L12-ordered CoPt3, point defect Au(Pt), 1 in 24 / MVS / density of electronic states g(E) within roughly 0.4 eV on either side of the Fermi level: 1.061 states/eV per atom / spin polarization near the Fermi level: -66.02 % / largest single-site spin moment (m_max): 2.287 μB
NbRuPt2 (P4/mmm, #123), point defect H(i)[0], 32-atom cell / r2SCAN+SOC / density of electronic states g(E) within roughly 0.4 eV on either side of the Fermi level: 0.543 states/eV per atom
VGa2Al8 (P-1, #2) / HSE06 / density of electronic states g(E) within roughly 0.4 eV on either side of the Fermi level: 0.337 states/eV per atom
BaCaRh2Ge2 (P4mm, #99), point defect As(Ge) (site 2 of 2), 1 in 8 / AM05 (remark: doubtful: the average over energy may be far from the value at the Fermi level itself, and can even change the other way) / density of electronic states g(E) within roughly 0.4 eV on either side of the Fermi level: 0.529 states/eV per atom
Ca2Zn3Ga4Sn (C222, #21) / PBEsol / density of electronic states g(E) within roughly 0.4 eV on either side of the Fermi level: 0.248 states/eV per atom
Sr3NbTi2O9 (P-3m1, #164) / LDA / density of electronic states g(E) within roughly 0.4 eV on either side of the Fermi level: 0.188 states/eV per atom
Ta3CrAl2C2 (P3m1, #156) / BEEF-vdW / density of electronic states g(E) within roughly 0.4 eV on either side of the Fermi level: 0.470 states/eV per atom
La5Sn2Ge (Pbam, #55) / mBEEF / density of electronic states g(E) within roughly 0.4 eV on either side of the Fermi level: 0.927 states/eV per atom